Computed values

reaction Ru(PhEt)(chd)* → Ru(cyclo[C(CHCH3)CHCHCHCHCH])(chd)* + H* on Ru(0001) precovered with 10.1 H per nm², 1.59 nm² cell, PhEt: ethylbenzene, chd: 1,3-cyclohexadiene | harmonic transition-state theory on optB88-vdW//rev-vdW-DF2 (remark: the same calculation in rev-vdW-DF2 missed its lab check on clean surfaces' barriers; the search may have missed a lower arrangement of the layer; may be too fast, as any rise to the separated fragments isn't counted) | base-10 logarithm of the forward reaction rate constant in s⁻¹ at 200 °C 9.7 | base-10 logarithm of the forward reaction rate constant in s⁻¹ at 300 °C 10.3 | base-10 logarithm of the forward reaction rate constant in s⁻¹ at 400 °C 10.8
reaction MoO(PhEt)* → Mo(PhEt)* + O* on Mo(321), PhEt: ethylbenzene | harmonic transition-state theory on optB88-vdW//rev-vdW-DF2 (remark: the same calculation in rev-vdW-DF2 missed its lab check on barriers) | base-10 logarithm of the forward reaction rate constant in s⁻¹ at 200 °C 2.2 | base-10 logarithm of the forward reaction rate constant in s⁻¹ at 300 °C 4.0 | base-10 logarithm of the forward reaction rate constant in s⁻¹ at 400 °C 5.3 | log10 k$_{b}$ (s⁻¹ per site, unit coverages) at 300 °C 5.1